{"compound": "Sc5AlN6", "space_group": "P2/m", "method": "r2SCAN meta-GGA", "bulk modulus [GPa]": 218}
{"compound": "Mn4Rh4Bi3Sb", "space_group": "P-43m", "method": "SevenNet-l3i5 (machine-learned potential)", "bulk modulus [GPa]": 85}
{"compound": "K2LiIrCl6", "space_group": "I4/m", "method": "HSE12s", "bulk modulus [GPa]": 26}
{"compound": "AlNb4", "space_group": "C2/m", "method": "DFT (PBEsol)", "bulk modulus [GPa]": 166}
{"compound": "Ti5Pt3", "space_group": "P-4m2", "method": "EAM (force field)", "bulk modulus [GPa]": 153}
{"compound": "ordered Ag2SnSTe0.5Se1.5", "space_group": "P1", "method": "PET-OMat-S (machine-learned potential)", "bulk modulus [GPa]": 42}
{"compound": "Ca2AgCuAs2", "space_group": "P-6m2", "method": "DFT (PBEsol)", "bulk modulus [GPa]": 65}
{"compound": "Ag2SbAlTe4", "space_group": "I-4", "method": "PET-OMat-S (machine-learned potential)", "remark": "doubtful: the cell is unstable against strain in DFT", "bulk modulus [GPa]": 37}
{"compound": "Si2GeGa", "space_group": "Cm", "method": "PET-OMAD-S (machine-learned potential)", "remark": "doubtful: it relaxed to a cell whose proportions differ from the given one's by over 8%", "bulk modulus [GPa]": 50}
{"compound": "MgLaPd2Al", "space_group": "I-4m2", "method": "DFT (PBEsol)", "bulk modulus [GPa]": 91}
{"compound": "Al3P2As", "space_group": "I-4m2", "method": "DFT-LDA", "bulk modulus [GPa]": 84}
{"compound": "V2MnRu2Ir", "space_group": "I4/mmm", "method": "PET-OMat-S (machine-learned potential)", "remark": "not the ground state", "bulk modulus [GPa]": 210}
{"compound": "CsCuCdSe2", "space_group": "Cmme", "method": "DFT (PBEsol)", "bulk modulus [GPa]": 20}
{"compound": "LaRhAu2", "space_group": "I4/mmm", "method": "vdW-DF-C09", "bulk modulus [GPa]": 143}
{"compound": "Nb2MoRu4Cu", "space_group": "P4/mmm", "method": "DFT (PBEsol)", "bulk modulus [GPa]": 263}
{"compound": "Pb2SrS3", "space_group": "P-3m1", "method": "DFT (PBEsol)", "bulk modulus [GPa]": 58}